{"formula": "rhombohedral Se3Sn2", "sg": "#167", "case": "(0001)-oriented surface, 6.5-Å-thick slab", "xc": "PBEsol", "ionisation energy [eV]": 5.0}
{"formula": "orthorhombic Ge3Nb5", "sg": "#69", "xc": "vdW-DF3-opt1", "density of states within about 0.4 eV of the Fermi energy [states/eV per atom]": 0.456}
{"formula": "orthorhombic Ag2SSe2Sn", "sg": "#36", "xc": "PBEsol", "lowest optical-branch frequency at the BZ center (negative for an imaginary mode) [cm^-1]": 25.93}
{"formula": "Al2Pd", "case": "slab model of the (110) surface, ~15 Å thick, outermost Al replaced by Cd", "xc": "PBEsol", "workfunction [eV]": 4.3}
{"formula": "tetragonal Ba2O4Sc", "sg": "#139", "case": "(001)-oriented surface, 13.2-Å-thick slab", "xc": "LDA", "density of states within about 0.2 eV of the Fermi energy [states/eV per atom]": 1.237}
{"formula": "monoclinic CoNiRu", "sg": "#12", "case": "(100)-oriented surface, 20.9-Å-thick slab", "xc": "PBEsol", "surface formation energy [J m-2]": 2.7}
{"formula": "Cd5HgS2Se4", "sg": "P3", "case": "Ag substituting for Cd (next to 1 S and 3 Se), 1 in 15", "xc": "DD-PBE0", "remark": "doubtful", "total spin moment per cell [μB]": 1}
{"formula": "orthorhombic Cd4PbTe5", "sg": "#44", "case": "(100)-oriented surface, 4.6-Å-thick slab", "xc": "HSE06", "CBM depth below vacuum [eV]": 3.2}
{"formula": "MgAs2O6", "sg": "P-31m", "case": "(11-20) surface, 9.6 Å film", "xc": "SevenNet-l3i5 (machine-learned potential)", "surface formation energy [J m-2]": 1.1}
{"formula": "Sr2Ca6Ir", "sg": "Fm-3m", "xc": "r2SCAN+SOC", "remark": "doubtful: it includes the strain energy of another functional's geometry", "formation enthalpy [eV atom⁻¹]": -0.1}
{"formula": "tetragonal Ba2NbO6Tb", "sg": "#87", "xc": "PBEsol", "largest local spin magnetic moment μ_spin [μB]": 5.792}
{"formula": "tetragonal ordered Ga0.5Al0.5Sb", "sg": "#122", "case": "(110)-oriented surface, 4.3-Å-thick slab", "xc": "HISS+SOC", "computed energy gap [eV]": 2.0}
{"formula": "hexagonal Au5Ba", "sg": "#191", "xc": "rev-vdW-DF2", "remark": "doubtful: it includes the strain energy of another functional's geometry", "formation enthalpy [eV atom⁻¹]": -0.3}
{"formula": "tetragonal Ag2Al", "sg": "#129", "case": "(100)-oriented surface, 4.3-Å-thick slab", "xc": "r2SCAN+SOC", "computed energy gap [eV]": 0.0}
{"formula": "orthorhombic ordered Ga0.75Al0.25P0.75As0.25", "sg": "#25", "case": "Ge at the Ga position (site 3 of 3), on 1 of 12 sublattice sites", "xc": "r2SCAN", "computed width of the largest electronic gap close to EF [eV]": 1.260, "computed energy separation between the highest filled and lowest empty states [eV]": 0.000}
{"formula": "YAgSe2", "sg": "P-3m1", "xc": "PBEsol", "Debye temperature (elastic) [K]": 218.9}
{"formula": "tetragonal AgLaOSe", "sg": "#129", "case": "(100)-oriented surface, 6.1-Å-thick slab", "xc": "r2SCAN", "surface formation energy [J m-2]": 0.9}
{"formula": "monoclinic Al2GaP3", "sg": "#6", "xc": "r2SCAN", "a-axis lattice constant [Å]": 6.700, "cell parameter along the b axis [Å]": 3.869, "c lattice constant [Å]": 9.475}
{"formula": "tetragonal MnSn4Te5", "sg": "#79", "case": "(110)-oriented surface, 20.7-Å-thick slab", "xc": "PBEsol", "remark": "not the ground state", "ionisation energy [eV]": 4.1}
{"formula": "rhombohedral Cd5S3Se3Zn", "sg": "#146", "case": "neutral Cd vacancy (site 1 of 3), 24-atom supercell, referenced to the pure elements", "xc": "PET-OMat-S (machine-learned potential)", "E_f [eV]": 3.2}
{"formula": "rhombohedral AmSb", "sg": "#166", "xc": "MS-PBEl", "density of states within about 0.4 eV of the Fermi energy [states/eV per atom]": 2.348, "largest local spin magnetic moment μ_spin [μB]": 6.488}
{"formula": "V2NbTa2C5", "sg": "I4/mmm", "xc": "r2SCAN", "volume [Å^3/atom]": 10}
{"formula": "trigonal C2MoV", "sg": "#164", "xc": "r2SCAN+D3(BJ)-ATM", "density of states within about 0.2 eV of the Fermi energy [states/eV per atom]": 0.767, "mean magnitude of the group velocity on the Fermi surface [10⁵ m/s]": 3.019}
{"formula": "tetragonal Cu2Pt", "sg": "#141", "case": "(001)-oriented surface, 16.7-Å-thick slab", "xc": "r2SCAN+SOC", "workfunction [eV]": 5.2}